First-principles data

Q: What does r2SCAN with a full core hole give for an O atom (neighbours Ga at 1.82 Å (which has 4 O), Ga at 1.83 Å (4 O), Zn at 2.00 Å (4 O)) in a-InGaZnO4 obtained at a quenching rate of 3 K ps⁻¹ (no defects, quench #7, broadening = 1 eV, energy calibrated to expt. ZnO peak) (remark: not checked against measurements; a learned potential made the glass)?
A: The maximum cross-section σ_max of the 1st of 2 O K-edge absorption peaks is 1.05 Mb and the O K-edge absorption cross section at the 2nd of 2 peaks is 0.97 Mb.

Task: estimate the LAK with a full core hole on r2SCAN geometries result for an O atom (neighbours Zn at 1.89 Å (which has 4 O), In at 2.03 Å (5 O), In at 2.17 Å (6 O)) in a-InGaZnO (In:Ga:Zn = 2:2:1) (no defects, quench #6, broadening = 1 eV, energy calibrated to expt. ZnO peak) (remark: not checked against measurements; a learned potential made the glass).
Answer: maximum cross-section σ_max of the 1st of 3 O K-edge absorption peaks 0.75 Mb, O K-edge absorption cross section at the 2nd of 3 peaks 0.96 Mb and O K-edge XANES intensity at the top of peak 3 of 3 (as a cross section) 0.44 Mb

Task: estimate the r2SCAN with half a core hole result for an O atom (of a hydroxyl; neighbours Ga at 1.89 Å (which has 4 O), In at 2.23 Å (6 O); H at 0.975 Å; 0.98 Å from the defect) at interstitial H (charge +1; as a hydroxyl; nearest metals Ga at 2.5 Å, In at 2.7 Å, In at 3.0 Å, Zn at 3.0 Å and Ga at 3.1 Å) in amorphous In-Ga-Zn oxide (In:Ga:Zn = 1:2:1) (1 eV broadening, energy scale calibrated to ZnO's measured peak) (remark: not checked against measurements; a learned potential made the glass).
Answer: maximum cross-section σ_max of the 1st of 2 O K-edge absorption peaks 1.60 Mb and O K-edge absorption cross section at the 2nd of 2 peaks 0.57 Mb

Q: What does r2SCAN with a full core hole give for an O atom (neighbours Ga at 1.87 Å (which has 4 O), Ga at 2.06 Å (5 O), In at 2.12 Å (6 O)) in amorphous In-Ga mixed oxide with a molar In-to-Ga ratio of 1:5 (no defects, quench #4, broadening = 1 eV, energy calibrated to expt. ZnO peak) (remark: not checked against measurements; a learned potential made the glass)?
A: The maximum cross-section σ_max of the 1st of 3 O K-edge absorption peaks is 1.19 Mb, the O K-edge absorption cross section at the 2nd of 3 peaks is 0.65 Mb and the O K-edge XANES intensity at the top of peak 3 of 3 (as a cross section) is 0.79 Mb.

Q: What does LAK with a full core hole on r2SCAN geometries give for an O atom (neighbours Ga at 1.85 Å (which has 4 O), Ga at 1.88 Å (5 O), Zn at 1.95 Å (4 O)) in amorphous Ga-Zn oxide (Ga:Zn = 1:1) (defect-free, quenched sample 1, 1 eV broadening, energy scale calibrated to ZnO's measured peak) (remark: not checked against measurements; a learned potential made the glass)?
A: The maximum cross-section σ_max of the 1st of 3 O K-edge absorption peaks is 0.99 Mb, the O K-edge absorption cross section at the 2nd of 3 peaks is 1.22 Mb and the O K-edge XANES intensity at the top of peak 3 of 3 (as a cross section) is 0.73 Mb.

Q: What does r2SCAN with a full core hole give for an O atom (neighbours Ga at 1.83 Å (which has 4 O), Ga at 1.87 Å (5 O), In at 2.06 Å (6 O)) in amorphous In-Ga-Zn oxide (In:Ga:Zn = 2:3:1) (defect-free, quenched sample 3, 1 eV broadening, energy scale calibrated to ZnO's measured peak) (remark: not checked against measurements; a learned potential made the glass)?
A: The maximum cross-section σ_max of the 1st of 4 O K-edge absorption peaks is 1.01 Mb, the O K-edge absorption cross section at the 2nd of 4 peaks is 0.93 Mb, the O K-edge XANES intensity at the top of peak 3 of 4 (as a cross section) is 0.73 Mb and the O K-edge NEXAFS peak height (absolute cross section, 4th of 4 peaks) is 0.39 Mb.

Task: estimate the r2SCAN with half a core hole result for an O atom (neighbours Ga at 1.79 Å (which has 4 O), Ga at 1.86 Å (4 O), Ga at 2.02 Å (5 O)) in a-InGaZnO (In:Ga:Zn = 1:3:2) (no defects, quench #6, broadening = 1 eV, energy calibrated to expt. ZnO peak) (remark: not checked against measurements; a learned potential made the glass).
Answer: maximum cross-section σ_max of the 1st of 2 O K-edge absorption peaks 1.35 Mb and O K-edge absorption cross section at the 2nd of 2 peaks 0.88 Mb

Q: What does r2SCAN with a full core hole give for an O atom (neighbours Ga at 1.92 Å (which has 4 O), Ga at 2.00 Å (4 O), Zn at 2.06 Å (4 O), Zn at 2.26 Å (4 O); 2.39 Å from the defect) at an O vacancy (charge +2; the missing O was bonded to 1 Ga and 3 Zn; nearest metals Ga at 2.0 Å, Zn at 2.1 Å, Zn at 2.7 Å, Zn at 2.8 Å and Ga at 3.4 Å) in a-InGaZnO (In:Ga:Zn = 1:3:6) (1 eV broadening applied, energy calibrant: measured ZnO peak) (remark: not checked against measurements; a learned potential made the glass)?
A: The maximum cross-section σ_max of the 1st of 2 O K-edge absorption peaks is 1.39 Mb and the O K-edge absorption cross section at the 2nd of 2 peaks is 0.38 Mb.

Q: What does r2SCAN with half a core hole give for an O atom (neighbours Zn at 1.92 Å (which has 3 O), Zn at 1.93 Å (4 O), Zn at 1.97 Å (4 O), Zn at 2.13 Å (5 O); 3.31 Å from the defect) at an O vacancy (charge +2; the missing O was bonded to 1 In and 3 Zn; nearest metals Zn at 2.3 Å, In at 2.4 Å, Zn at 2.8 Å, Zn at 2.9 Å and Zn at 3.0 Å) in amorphous In-Zn oxide (In:Zn = 1:2) (1 eV broadening, energy scale calibrated to ZnO's measured peak) (remark: not checked against measurements; a learned potential made the glass)?
A: The maximum cross-section σ_max of the 1st of 2 O K-edge absorption peaks is 1.05 Mb and the O K-edge absorption cross section at the 2nd of 2 peaks is 0.98 Mb.

Task: estimate the r2SCAN with a full core hole result for an O atom (of a hydroxyl; neighbours Ga at 1.98 Å (which has 4 O), Zn at 2.05 Å (4 O), In at 2.23 Å (6 O); H at 1.023 Å; 1.02 Å from the defect) at interstitial H (charge +1; as a hydroxyl; nearest metals Zn at 2.4 Å, Ga at 2.5 Å, In at 2.6 Å, In at 2.8 Å and In at 2.9 Å) in a-InGaZnO (In:Ga:Zn = 4:1:1) (1 eV broadening applied, energy calibrant: measured ZnO peak) (remark: not checked against measurements; a learned potential made the glass).
Answer: maximum cross-section σ_max of the 1st of 3 O K-edge absorption peaks 0.91 Mb, O K-edge absorption cross section at the 2nd of 3 peaks 1.11 Mb and O K-edge XANES intensity at the top of peak 3 of 3 (as a cross section) 1.32 Mb

Q: What does r2SCAN with half a core hole give for an O atom (neighbours Ga at 1.92 Å (which has 4 O), In at 2.15 Å (5 O), Ga at 2.18 Å (5 O), In at 2.19 Å (5 O); 2.5 Å from the defect) at an O vacancy (charge +2; the missing O was bonded to 1 In and 2 Ga; nearest metals In at 2.2 Å, Ga at 2.7 Å, Ga at 2.8 Å, In at 3.3 Å and Ga at 3.5 Å) in a-InGaZnO (In:Ga:Zn = 1:4:1) (1 eV broadening applied, energy calibrant: measured ZnO peak) (remark: not checked against measurements; a learned potential made the glass)?
A: The maximum cross-section σ_max of the 1st of 3 O K-edge absorption peaks is 1.06 Mb, the O K-edge absorption cross section at the 2nd of 3 peaks is 0.93 Mb and the O K-edge XANES intensity at the top of peak 3 of 3 (as a cross section) is 0.48 Mb.

Task: estimate the r2SCAN with half a core hole result for an O atom (neighbours Zn at 1.88 Å (which has 4 O), Zn at 1.97 Å (4 O), In at 2.09 Å (5 O)) in amorphous In-Ga-Zn oxide (In:Ga:Zn = 3:1:1) (defect-free, quenched sample 6, 1 eV broadening, energy scale calibrated to ZnO's measured peak) (remark: not checked against measurements; a learned potential made the glass).
Answer: maximum cross-section σ_max of the 1st of 4 O K-edge absorption peaks 0.76 Mb, O K-edge absorption cross section at the 2nd of 4 peaks 0.92 Mb, O K-edge XANES intensity at the top of peak 3 of 4 (as a cross section) 0.93 Mb and O K-edge NEXAFS peak height (absolute cross section, 4th of 4 peaks) 0.78 Mb

Q: What does LAK with a full core hole on r2SCAN geometries give for an O atom (neighbours In at 2.04 Å (which has 6 O), In at 2.09 Å (6 O), In at 2.18 Å (5 O)) in amorphous In-Ga mixed oxide with a molar In-to-Ga ratio of 2:1 (defect-free melt-quenched model 6, after rearrangement to a lower-energy configuration, 1 eV broadening, energies calibrated against the measured peak of ZnO) (remark: not checked against measurements; a learned potential made the glass)?
A: The maximum cross-section σ_max of the 1st of 2 O K-edge absorption peaks is 1.16 Mb and the O K-edge absorption cross section at the 2nd of 2 peaks is 0.68 Mb.

Task: estimate the LAK with a full core hole on r2SCAN geometries result for an O atom (of a hydroxyl; neighbours Ga at 1.92 Å (which has 5 O), Zn at 2.00 Å (4 O), In at 2.35 Å (6 O); H at 1.008 Å; 1.01 Å from the defect) at interstitial H (charge +1; as a hydroxyl; nearest metals Zn at 2.4 Å, Ga at 2.4 Å, Zn at 2.6 Å, In at 2.7 Å and Ga at 2.8 Å) in amorphous In-Ga-Zn oxide (In:Ga:Zn = 1:1:4) (1 eV broadening, energy scale calibrated to ZnO's measured peak) (remark: not checked against measurements; a learned potential made the glass; includes a lasting rearrangement of the glass).
Answer: maximum cross-section σ_max of the 1st of 3 O K-edge absorption peaks 0.99 Mb, O K-edge absorption cross section at the 2nd of 3 peaks 1.43 Mb and O K-edge XANES intensity at the top of peak 3 of 3 (as a cross section) 0.41 Mb

Task: estimate the r2SCAN with a full core hole result for an O atom (neighbours Ga at 1.87 Å (which has 5 O), Ga at 2.06 Å (5 O), In at 2.24 Å (5 O), In at 2.51 Å (6 O)) in amorphous In-Ga mixed oxide with a molar In-to-Ga ratio of 1:2 (no defects, quench #5, broadening = 1 eV, energy calibrated to expt. ZnO peak) (remark: not checked against measurements; a learned potential made the glass).
Answer: maximum cross-section σ_max of the 1st of 3 O K-edge absorption peaks 0.91 Mb, O K-edge absorption cross section at the 2nd of 3 peaks 1.25 Mb and O K-edge XANES intensity at the top of peak 3 of 3 (as a cross section) 0.94 Mb

Task: estimate the LAK with a full core hole on r2SCAN geometries result for an O atom (neighbours In at 2.11 Å (which has 5 O), In at 2.13 Å (6 O), In at 2.30 Å (5 O), In at 2.38 Å (6 O); 1.7 Å from the defect) at an O vacancy (charge +2; the missing O was bonded to 3 In; nearest metals In at 2.0 Å, In at 2.3 Å, In at 2.7 Å, In at 3.2 Å and In at 3.3 Å) in amorphous In-Zn oxide (In:Zn = 5:1) (1 eV broadening, energy scale calibrated to ZnO's measured peak) (remark: not checked against measurements; a learned potential made the glass).
Answer: maximum cross-section σ_max of the 1st of 4 O K-edge absorption peaks 1.14 Mb, O K-edge absorption cross section at the 2nd of 4 peaks 0.68 Mb, O K-edge XANES intensity at the top of peak 3 of 4 (as a cross section) 0.58 Mb and O K-edge NEXAFS peak height (absolute cross section, 4th of 4 peaks) 0.33 Mb